Calculated properties

Q: What does transition-state theory on optB88-vdW//r²SCAN+rVV10 give for the reaction MoCl5 → MoCl4* + Cl* at a full inhibitor layer of acetylacetone (enol) (bound by Hacac → C5H7O2* + ½ H2; 2.4 per nm²) on Pt(111) (clean surface) (1.67 nm² cell, gas at 10 Pa) (remark: not checked against measurements; a higher saddle may lie on the way; a surface atom is drawn up, over an unknown barrier; an unconfirmed saddle; the inhibitors move aside, over an unknown barrier; with estimated vibrations)?
A: The log10 of the surface reaction rate constant relative to the adsorbed state, k in s⁻¹, T = 400 °C is -1.2.

Task: estimate the r²SCAN result for O-site F in amorphous Ga-Zn mixed oxide ([Ga]:[Zn] = 5:1) (charge -1, as a fluoride ion, with two electrons trapped near it, with F bonded to Ga at 1.99 Å, Ga at 2.02 Å) (remark: a learned potential made the glass; the ion has left its site, so it's more like an interstitial near a neutral vacancy).
Answer: harmonic wavenumber of the highest localised defect vibration (host immobilised) 399 cm^-1 and Bader charge q_Bader of that F -0.81 e

Q: What does RPBE//rev-vdW-DF2 give for *AlBr₂I → *AlBr₂ + *I on Al₃Ta(110) (Al-terminated)?
A: The activation energy from the adsorbed reactant is 0.28 eV and the Ea,app (from the gas-phase reactant) is -1.25 eV.

Q: What does BEEF-vdW on rescaled rev-vdW-DF2 geometries give for one Ag atom replacing one Si atom 2.7 Å under the Si-terminated (011) face of IrSi (axes b < a < c) (remark: the same calculation in rev-vdW-DF2 missed its lab check on pure metals; reference state: a whole plane shifted sideways, so it may depend on the slab's size)?
A: The seg. energy (ref. like site at depth 4.5 Å, negative favors this site) is -0.10 eV.

Task: estimate the optB88-vdW//rev-vdW-DF2 result for the surface reaction SiClCH₂CHCH₂* → SiCH₂CHCH₂* + Cl* on the Si-terminated MnP-type RhSi(011) surface (axes b < a < c) (remark: the same calculation in rev-vdW-DF2 missed its lab check).
Answer: activation energy from the adsorbed reactant 0.26 eV

Q: What does r²SCAN-D4//ωB97X-D3(BJ) give for the gas-phase dissociation Hthd → (CH3)3CC(O)CHC(OH)C(CH2)(CH3)2 + H (parent molecule: 2,2,6,6-tetramethyl-3,5-heptanedione (enol)) (remark: not checked against measurements)?
A: The bond dissociation energy at 0 K is 4.12 eV.

Q: What does rev-vdW-DF2 give for *SiHBr → *SiBr + *H over Mo(321) (remark: this method missed its lab check; the path may rise further; only an estimate, as no saddle converged; the top lies below the separated reactants or products)?
A: The activation energy from the adsorbed reactant is 0.12 eV.

Q: What does r²SCAN give for oxygen-vacancy–hydrogen complex near the interface of an amorphous Al₂O₃ film on amorphous InGaZnO₄ (2.0 Å into the amorphous Al2O3 from interface 1) (remark: one site in one model; the passivant doesn't stay bonded at the defect; its depth differs with its charge; this method missed its lab check)?
A: The d(O-H), q = +3 is 0.995 angstrom, the harmonic O-H stretch wavenumber, charge state +3 is 3090 cm^-1, the anharmonic O–H stretching frequency, charge state +3 is 2756 cm^-1, the harmonic ω(O-D) at charge state +3 is 2249 cm^-1 and the anharmonic O-deuterium stretching vibrational frequency in the +3 charge state is 2072 cm^-1.

Q: What does HSE06 on r²SCAN geometries give for a Zn atom (bonded to 5 O at 1.90 to 2.48 Å) in low-density a-InGaZnO₄ (ρ = 5.53 g/cm³) (defect-free, quenched sample 2) (remark: such values missed their lab check; a learned potential made the glass)?
A: The ⁶⁷Zn quadrupolar coupling constant C_Q is 34.1 MHz.

Task: estimate the HSE06 ΔSCF on r²SCAN+rVV10 geometries result for an F atom (in F5Mo; bonded to Mo, and to Hf of the surface; one of 2 alike) of the adsorbed product of the step MoF6 → MoF5* + F* on clean monoclinic HfO₂(1̄11) slab (coverage 0.76 per nm²) (remark: its lab check passed, but had no case like this; the product may have lower forms).
Answer: F 1s binding energy (referenced to the vacuum level of the adsorbate-free surface, calibrated to one measured line) 690.19 eV

Q: What does ωB97M-V//r²SCAN+rVV10 give for the reaction Zr(tfac)* + Htfac(g) → Zr(tfac)2* + H* (on O) (tfac = trifluoroacetylacetonate) at a top Zr atom (originally bonded to 6 O) on clean (1̄11)-oriented slab of monoclinic ZrO₂ (1.33 nm² cell) (remark: not checked against measurements; a state may be metastable; crowded by its periodic images)?
A: The reaction energy of the ligand's uptake is -2.30 eV.

Task: estimate the DD-PBE0 result for one added water molecule (whole or as two hydroxyls) in amorphous In-Zn oxide (In:Zn = 1:3) (at a site beside a void where it rests at charge 0 as two hydroxyls, with O bonded to Zn at 1.96 Å, Zn at 2.08 Å, Zn at 2.48 Å, and O bonded to Zn at 2.07 Å, In at 2.16 Å, Zn at 2.37 Å) (remark: a learned potential made the glass; not checked against measurements, and a related check on crystals missed; one site in one model).
Answer: energy of two hydroxyls relative to the intact molecule -0.58 eV

Task: estimate the PBEsol ΔSCF on r²SCAN+rVV10 geometries result for a surface Ta atom (bonded to 5 N, and to F of the adsorbate; 0.6 Å below the adsorbate-free surface's top heavy atom; one of 4 alike) beside intact adsorbed MoF6 on clean cubic TaN(100) in a distorted geometry (coverage 0.65 per nm²) (remark: its lab check passed, but had no case like this; the thin slab distorts; the surface is metastable, as it has a lower form; the slab is probably too thin, so it may be 0.4 eV off; its calibration, in a metal, may not carry over; at best metastable, as a reacted form is lower).
Answer: Ta 4f7/2 binding energy (referenced to the Fermi level, calibrated to one measured line) 23.93 eV

Task: estimate the RPBE//rev-vdW-DF2 result for the elementary step SiI₂OCH₃* + * → CH₃O* + SiI₂* on Si-terminated TaSi₂(101̄2) (remark: not checked against measurements).
Answer: ΔE of reaction with adsorbates at infinite separation 0.06 eV

Q: What does r²SCAN+rVV10 give for one CO2 molecule in Si₃₆N₂₂C₂₈H₅₄ model of a-SiCN:H at 39 at% H (at one cell's lowest site, centred 1.87 Å from the nearest atom of the undisturbed glass, closest contact O to H 2.57 Å, at rest) (remark: the glass is a bond-switching model; for the intact gas, which may also react with the glass)?
A: The Bader charge q_mol of the molecule is -0.03 e, the largest bond distance within the molecule is 1.171 angstrom, the maximum displacement magnitude among the glass matrix atoms is 0.95 angstrom and the glass deformation energy E_def is 0.09 eV.

Task: estimate the CCSD(T)//ωB97X-D3(BJ) result for gaseous Cu(OiPr) (name: isopropoxocopper) (remark: not checked against measurements).
Answer: ionisation energy (vertical) 8.45 eV, adiabatic IP 8.30 eV, EA_v 1.00 eV, EA (adiabatic) 1.04 eV and vertical electron detachment energy of the anion 1.18 eV

Task: estimate the r²SCAN-D4//ωB97X-D3(BJ) result for the gas-phase dissociative electron attachment e⁻ + PMe2Ph → PMePh⁻ + CH3 (remark: not checked against measurements).
Answer: thermochemical reaction threshold ΔE(0 K) 1.41 eV

Q: What does r²SCAN on HSE06 geometries give for an In–Fe defect pair (In_{Si}–Feᵢ) in diamond cubic Si (charge 0, spin 3/2, about C2v symmetry, nucleus: Si with 4 Si at 2.34 to 2.36 Å, 4.57 Å from the atom with the most spin, mean of 4 alike) (remark: the isotropic part lacks core polarization)?
A: The Si-29 contact hyperfine constant is -5.31 MHz and the A_dip(²⁹Si) (A∥ = A_iso + 2A_dip) is -0.69 MHz.

Task: estimate the r²SCAN result for a Zn atom (bonded to 4 O; 3.83 Å from the defect) at an O vacancy holding one H (charge +1; as H on metal; the missing O was bonded to 1 Ga and 2 Zn; nearest metals Ga at 1.7 Å, Zn at 1.9 Å, Zn at 2.9 Å, Ga at 3.4 Å and Zn at 3.4 Å) in amorphous In-Ga-Zn oxide (In:Ga:Zn = 1:1:4) (remark: such values missed their lab check; a learned potential made the glass).
Answer: ⁶⁷Zn quadrupolar coupling constant C_Q 18.5 MHz and electric field gradient asymmetry parameter 0.78

Q: What does harmonic transition-state theory on optB88-vdW//rev-vdW-DF2 give for the surface reaction CH₃C(ads) + O(ads) → CH₂C(ads) + OH(ads) on Ir(111) (remark: the same calculation in rev-vdW-DF2 missed its lab check on barriers)?
A: The 200 °C forward rate constant per site at unit coverages, log10(k/s⁻¹) is -4.3, the 300 °C forward rate constant per site at unit coverages, log10(k/s⁻¹) is -1.4, the 400 °C forward rate constant per site at unit coverages, log10(k/s⁻¹) is 0.7 and the log10 of the reverse rate constant in s⁻¹ at 300 °C, per site at unit coverages is 3.4.

Q: What does rev-vdW-DF2 give for the band of the C-H stretch of CH3 bonded to N (the 5th highest in wavenumber of 5 such; one mode per cell) at the reacting site after the step Hf(NMe2)4 → Hf(NMe2)3* + NMe2* on bare ruthenium (0001) substrate (1.0 nm² cell) (remark: such values missed their lab check in r2SCAN+rVV10; the product may have lower forms)?
A: The harmonic vibrational frequency is 2709 cm^-1.

Q: What does r²SCAN+rVV10 give for the (213̄0) 180° domain wall in wurtzite Al₀.₅₀₀Ga₀.₅₀₀N (an IDB* with a kink every 2½ cells, whose step moves those kinks, one random arrangement of 216 sites) (remark: not checked against measurements)?
A: The areal energy density of the domain wall is 348 mJ/m².

Task: estimate the r²SCAN-D4//ωB97X-D3(BJ) result for the process CoClBr(g) + e⁻ → CoCl(g) + Br⁺(g) + 2e⁻ (remark: not checked against measurements).
Answer: thermochemical reaction threshold ΔE(0 K) 15.61 eV

Task: estimate the r²SCAN+rVV10 result for magnesium and niobium co-doped GaN, rocksalt phase, at 33.3% and 16.7% of the cation sites, respectively (stress-free, one quasi-random Ga24Mg16Nb8N48 cell) (remark: this method missed its lab check).
Answer: energy difference from the wurtzite phase, E − E_wurtzite 225.3 meV per formula unit

Q: What does ωB97X-D3(BJ) give for gaseous W(CO)4(NCMe)⁺ (doublet, cation of: (acetonitrile)tetracarbonyltungsten)?
A: The ZPVE is 2.171 eV.

Q: What does r²SCAN+rVV10 give for the reaction B-O + H2 → B-H + H-O of one molecule with one B-O bond in BPSG (Si₂₈B₆P₄O₇₅ model, Si:B:P = 14:3:2) (at one 1.36 Å bond picked for a low product, with the attacked B bonded to 3 O, and the leaving O to 1 B and 1 Si at an angle of 149° to the bond) (remark: not checked against measurements; the glass is a bond-switching model)?
A: The energy of the unreacted molecule adjacent to the bond vs. the isolated molecule and guest-free glass is -0.11 eV.

Q: What does PBE0-D3(BJ)//ωB97X-D3(BJ) give for gaseous NiCpF (name: (cyclopentadienyl)fluoronickel) (remark: the singlet is spin-contaminated, so the true gap is probably about twice this)?
A: The E(singlet) − E(triplet) is 0.49 eV.

Task: estimate the RPBE//r²SCAN+rVV10 result for the reaction HfCp2Cl2 → HfC10H8Cl* + H* + H* + Cl* (in which further bonds part too; HfCp2Cl2 = dichlorobis(cyclopentadienyl)hafnium) on W(110) (clean surface) (1.13 nm² cell) (remark: r2SCAN+rVV10 missed its lab check on barriers; other bonds change too; the saddle covers only part of the step; the saddle may be that of another motion).
Answer: energy of the transition state with respect to the separated reactants 0.70 eV and largest barrier from any local minimum along the path 2.27 eV

Q: What does r²SCAN give for a Ge–Si defect pair (Ge_{Al}–Si_{Al}) in w-AlN (charge 0, Cs symmetry, atom: the defect's Si, with 4 N as neighbours)?
A: The highest single-atom vibrational wavenumber with all other atoms frozen is 611 cm^-1, the ν̃_E (intermediate-stiffness axis, all other atoms fixed) is 535 cm^-1 and the Einstein-oscillator wavenumber ν̃_E for one atom vibrating along its axis of smallest force constant in an otherwise rigid lattice is 529 cm^-1.

Task: estimate the harmonic transition-state theory on rev-vdW-DF2 result for the reaction Ti(N(CH3)2)2(Cp)* → Ti(N(CH3)2)(Cp)* + N(CH3)2* on Al-terminated γ-TiAl(110) (remark: this method missed its lab check on barriers; the program warned about an electronic state).
Answer: log10 of the forward rate constant in s⁻¹ at 200 °C 7.3, log10 of the forward rate constant in s⁻¹ at 300 °C 8.3, log10 of the forward rate constant in s⁻¹ at 400 °C 9.0 and log10 of the reverse rate constant in s⁻¹ at 300 °C, per site at unit coverages 4.6

Q: What does transition-state theory on r²SCAN+rVV10 (no better than guessing on published processes) give for the initial uptake of tricarbonyl(trimethylenemethane)ruthenium after the inhibitor butanal (100 Pa; a full layer wherever it stays) on Ru(0001) (clean) vs. a-Al₂O₃ (7.2 OH nm⁻²) (precursor at 10 Pa) (remark: this method missed its lab check on sticking probabilities; first steps on ideal surfaces, not a film's selectivity; one patch of a glass that a learned potential made; the limits are for a further step that takes 1 s or no time; the slab has a lower form; this approach missed its lab check on selectivity; uptake on Al2O3 is rough; uptake on Ru(0001) may be too high)?
A: The lower limit of log10 of the uptake-rate ratio Ru(0001)/Al₂O₃ at 150 °C is -2.3, the lower limit of log10 of the uptake-rate ratio Ru(0001)/Al₂O₃ at 250 °C is -1.8, the lower limit of log10 of the uptake-rate ratio Ru(0001)/Al₂O₃ at 350 °C is -1.4, the upper limit of the log10 uptake-rate ratio Ru(0001)/Al₂O₃ at 150 °C is 0.0, the upper limit of the log10 uptake-rate ratio Ru(0001)/Al₂O₃ at 250 °C is 0.1 and the upper limit of the log10 uptake-rate ratio Ru(0001)/Al₂O₃ at 350 °C is 1.6.

Q: What does ωB97M-V//ωB97X-D3(BJ) give for gaseous Rh(OH)2 (name: dihydroxorhodium) (remark: not checked against measurements)?
A: The ionisation energy (vertical) is 9.39 eV, the EA_v is 1.70 eV, the EA (adiabatic) is 1.94 eV and the vertical electron detachment energy of the anion is 2.14 eV.